AlGa8Ni6(10-11) surface [R-3, rhombohedral], 11.1 Å thick
functional: HISS
work function: 4.64 eV